Simulation summary

DFT (r2SCAN) run on MgPt6In in No. 123 finished: d_NN(Mg–Pt) = 2.77 angstrom, nearest-neighbour Pt–Pt distance = 2.77 angstrom, d_NN(Pt–In) = 2.80 angstrom
DFT (r2SCAN) run on CsCo2P2 in No. 139 finished: imaginary part of the interband dielectric function at 3 eV = 5.7, imaginary part of the interband dielectric function at 5 eV = 4.2